First-principles data

1. molecular O2 trapped interstitially in an amorphous In/Ga/Zn oxide, In:Ga:Zn = 1:3:6, at a site beside a void where it rests at charge 0 as a triplet O2 molecule, with O bonded to no metal, and O bonded to Zn at 2.43 Å, Fermi level at the conduction band minimum, against O2 gas: DD-PBE0 (remark: a learned potential made the glass; not checked against measurements, and a related check on crystals missed; without dispersion; one site in one model) formation energy at charge 0 1.07 eV, formation energy at charge -1 0.03 eV, formation energy at charge -2 -0.84 eV
2. cuprite Cu2O, copper vacancy (VCu), charge -1, atom: O with 3 Cu at 1.81 to 1.82 Å, 1.6 Å from the defect: r2SCAN ΔSCF (remark: such values missed their lab check) E_B(O 1s) − E_B(O 1s, perfect crystal) -1.81 eV, initial-state term of ΔE_B(O 1s) (defective minus perfect crystal) -1.61 eV, final-state relaxation contribution to the O 1s BE shift from the perfect-lattice value -0.20 eV
3. rutile TiO2 with 2 Y for Ti and 1 O vacancy in 8 formula units, lowest arrangement found, (001) film at 0% biaxial strain, space group Imm2: r2SCAN+rVV10 (remark: not checked against measurements) ΔE_strain relative to the unstrained structure 0.0 meV per formula unit, ⟨σ_∥⟩ (tension positive) 0.0 GPa
4. Rh (Fm-3m, No. 225), unsupported Ø 0.81 nm nanowire with [110] axial orientation, made, 10 atoms per repeat, 300 K, current along the wire: PBEsol on rescaled r2SCAN geometries (remark: not checked against measurements; functionals differ widely on its moments) ballistic conductance for a Fermi level shift of -0.2 eV 11.9 G₀, ballistic conductance for a Fermi level shift of -0.1 eV 12.3 G₀, ballistic conductance for a Fermi level shift of +0.1 eV 12.2 G₀, ballistic conductance for a Fermi level shift of +0.2 eV 11.2 G₀